Calculated properties

- IrThBa2O6 [Fm-3m, No. 225]: DFT (r2SCAN) mean spins with what they induce (Ir) 0.99 μB
- MnHf2 [P-3m1, No. 164]: DFT (r2SCAN) mean spins with what they induce (Mn) 2.01 μB
- NiSmO3 [Pnma, No. 62]: DFT (r2SCAN) mean spins with what they induce (Ni) 1 μB
- RuMgCa2O6 [C2/m, No. 12]: DFT (r2SCAN) mean spins with what they induce (Ru) 1.98 μB
- TaNiLaSrO6 [F-43m, No. 216]: r2SCAN+U mean spins with what they induce (Ni) 2 μB
- NiSnS2O8 [C2/m, No. 12]: r2SCAN+U mean spins with what they induce (Ni) 2 μB
- SnCrAgSe3 [Cmcm, No. 63]: DFT (r2SCAN) mean spins with what they induce (Cr) 3 μB
- FeCaOSe [Pnma, No. 62]: DFT (r2SCAN) mean spins with what they induce (Fe) 4 μB
- ZnGdAsO [P4/nmm, No. 129]: DFT (r2SCAN) mean spins with what they induce (Gd) 7 μB
- MnTl2CsI8 [P2/m, No. 10]: DFT (r2SCAN) mean spins with what they induce (Mn) 4.66 μB
- NiFr2I5 [I4mm, No. 107]: r2SCAN+U+rVV10 mean spins with what they induce (Ni) 1 μB
- MgInB2O6 [R-3, No. 148]: DFT (r2SCAN) mean spins with what they induce (O) 0.17 μB
- AlGaCo2 [Fm-3m, No. 225]: DFT (r2SCAN) mean spins with what they induce (Co) 0.48 μB
- CoSmSi [P4/nmm, No. 129]: DFT (r2SCAN) mean spins with what they induce (Co) 0.58 μB
- K3CrO8 [I-42m, No. 121]: DFT (r2SCAN) mean spins with what they induce (Cr) 1 μB
- CaIrTeO6 [P-31c]: DFT (r2SCAN) mean spins with what they induce (Ir) 1 μB
- VInF3 [C2/m, No. 12]: r2SCAN+U+rVV10 mean spins with what they induce (V) 3 μB
- IrAlBiO6 [P-31c, No. 163]: DFT (r2SCAN) mean spins with what they induce (Ir) 2.59 μB
- Ti2Ni2SrO7 [Fmm2, No. 42]: DFT (r2SCAN) mean spins with what they induce (Ni) 1.88 μB
- WBaF6 [C2/m, No. 12]: r2SCAN+U mean spins with what they induce (W) 2 μB
- VMnTlF6 [C2, No. 5]: r2SCAN+U mean spins with what they induce (Mn) 5 μB, mean spins with what they induce (V) 2 μB
- WCs3Br8 [Cmc21, No. 36]: r2SCAN+U+rVV10 mean spins with what they induce (W) 1 μB
- C8H10MnN12 [P-1, No. 2]: r2SCAN+rVV10 mean spins with what they induce (Mn) 5 μB
- BaVSi2O7 [Cmcm]: r2SCAN+U mean spins with what they induce (V) 1 μB
- RuCa2Na3O6 [C2/m, No. 12]: DFT (r2SCAN) mean spins with what they induce (Ru) 3 μB
- Sr2AgP2O8 [C2/m, No. 12]: DFT (r2SCAN) mean spins with what they induce (Ag) 1 μB
- Fe2MgCu3O8 [R-3m, No. 166]: DFT (r2SCAN) mean spins with what they induce (Fe) 2.5 μB
- MnCa5P4 [Cm, No. 8]: DFT (r2SCAN) mean spins with what they induce (Mn) 4.82 μB
- RbCaRuCl6 [P312]: r2SCAN+rVV10 mean spins with what they induce (Ru) 1 μB
- O3-NaCrO2 [R-3m]: r2SCAN+U mean spins with what they induce (Cr) 3 μB
- SrGeRuO6 [P-31c, No. 163]: DFT (r2SCAN) mean spins with what they induce (Ru) 1.89 μB
- VBaLiCl6 [P312, No. 149]: r2SCAN+U+rVV10 mean spins with what they induce (V) 2 μB